First-principles data

Experimentally, CoS2 (Pa-3) has a saturation moment per atom of 0.31 μB. We ran DFT-r2SCAN on CoS2 (Pa-3, cubic) and found that its magnetization M is 0.33 μB/atom.
When Cd2AlCr3S8 (R-3m, rhombohedral) is calculated with DFT-PBE, the magnetization M is 0.64 μB/atom.
When a (110)-oriented D03 Fe3Si surface (7.8 Å film) is calculated with BLYP, the magnetization M is 1.46 μB/atom.
When a (100)-oriented VCo3 surface (I4/mmm, tetragonal) (6.9 Å film) is calculated with rev-vdW-DF2 (remark: doubtful), the magnetization M is 0.51 μB/atom.
We ran DFT-PBEsol on a (110)-oriented Fe3Ni2 surface (C2/m, monoclinic) (3.7 Å film) and found that its magnetization M is 1.95 μB/atom.
When the (11-20) surface of Ti2Co3Al3 (R3m) (6.9 Å film) is calculated with DFT-r2SCAN (remark: doubtful), the magnetization M is 0.64 μB/atom.
We ran DFT-PBE on RhCoAl2 (P4/mmm) and found that its magnetization M is 0.07 μB/atom.
When a (001) surface slab of RhCo2 (about 12 Å thick ({110} on the underlying cubic axes), with Ru for the outermost Co) is calculated with WC, the magnetization M is 0.81 μB/atom.
When RuFe2Co2Ni (I4mm) is calculated with DFT-r2SCAN, the magnetization M is 1.60 μB/atom.
When YMoSe3 (P3m1, trigonal) is calculated with DFT (LDA), the magnetization M is 0.04 μB/atom.
In experiments on MnBi (P63/mmc), the saturation moment per atom is 1.98 μB (NiAs type, annealed above 200 C). When MnBi (P63/mmc, hexagonal) is calculated with MS2, the magnetization M is 1.78 μB/atom.
When MnBiFeRuO6 (R3, rhombohedral) is calculated with DFT-PBEsol (remark: not the ground state), the magnetization M is 0.80 μB/atom.
When MnFe3Co4B4 (Amm2, orthorhombic) is calculated with DFT-PBEsol, the magnetization M is 0.81 μB/atom.
As measured, Co (Fm-3m) has a saturation moment per atom of 1.7 μB (fcc, bulk phase value). We ran DFT (LDA) on Co (Fm-3m, cubic) and found that its magnetization M is 1.61 μB/atom.
When LiDyS2 (R-3m, rhombohedral) is calculated with DFT-PBE, the magnetization M is 1.25 μB/atom.
We ran LDA (VWN) on a two-dimensional structure of 1T-CrTe2 (P-3m1, trigonal) (4 layers) and found that its magnetization M is 0.79 μB/atom.
When the (311) surface of Ni (Fm-3m) (9.4 Å film) is calculated with DFT-r2SCAN, the magnetization M is 0.76 μB/atom.
When a two-dimensional structure of FeBi2Se4 (R-3m, rhombohedral) (2 layers) is calculated with rev-vdW-DF2, the magnetization M is 0.57 μB/atom.
We ran DFT-PBEsol on ordered Mg0.5Cd0.5CuO2 (Pm, monoclinic) and found that its magnetization M is 0.15 μB/atom.
We ran DFT-r2SCAN on a (010) surface slab of CrMnAs2 (about 12 Å thick (on the ordered crystal's own axes), with Mo for the outermost Cr) and found that its magnetization M is 0.94 μB/atom.
When Na2FeZnAs2 (P-4m2) is calculated with DFT-PBE (remark: not the ground state), the magnetization M is 0.51 μB/atom.
We ran revPBE on SrFe2O3 (Cmmm, orthorhombic) and found that its magnetization M is 1.03 μB/atom.
We ran DFT-PBE on a (110)-oriented Heusler Co2FeSi surface (7.9 Å film) and found that its magnetization M is 1.26 μB/atom.
We ran DFT (LDA) on a two-dimensional structure of CdCl2-type NiI2 (R-3m, rhombohedral) (2 layers) (remark: not the ground state) and found that its magnetization M is 0.66 μB/atom.